DFT results

interstitial H in the near-interface region of the Al2SiO5/GaN(0001) system (depth 1.8 Å in GaN from interface 1 between Ga-face (0001) GaN and Al2SiO5, coordinated by 1 N at q = +1, by 1 Ga at q = -1) was studied in r2SCAN (remark: one site in one model; its depth differs with its charge; the same calculation in HSE06 missed its lab check), where its thermodynamic charge-state transition energy (+1/-1) from the valence band top of GaN equals 2.07 eV. Within HISS, an N vacancy with added OH near the interface of Si3N4 on the polar faces of GaN (1.4 Å from the Si3N4/Ga-face GaN(0001) interface (interface 1), on the GaN side) (remark: one site in one model; the passivant doesn't stay bonded at the defect; includes a wider rearrangement of the stack; the same calculation in HSE06 missed its lab check) is found to have a thermodynamic charge-state transition energy (+2/0) from the valence band top of GaN of 2.32 eV. Within r2SCAN, interstitial H near the interface of SiO2 on GaN(1-100) (0.9 Å into the amorphous SiO2 from interface 2, bonded to 1 O at charge +1, bonded to 1 Si at charge -1) (remark: one site in one model; one charge is only metastable; its depth differs with its charge; the same calculation in HSE06 missed its lab check) is found to have a thermodynamic charge-state transition energy (+1/-1) from the valence band top of GaN of 2.46 eV. Within HISS, a V_O–H pair near the Al2O3/GaN(0001) heterointerface (1.1 Å into amorphous Al2O3 from interface 2 (N face, (000-1), of GaN)) (remark: one site in one model; a metastable level in HSE06; the passivant doesn't stay bonded at the defect; includes a wider rearrangement of the stack; its depth differs with its charge; the same calculation in HSE06 missed its lab check) is found to have a thermodynamic charge-state transition energy (+2/+1) from the valence band top of GaN of 0.79 eV and a thermodynamic charge-state transition energy (0/-1) from the valence band top of GaN of 3.68 eV.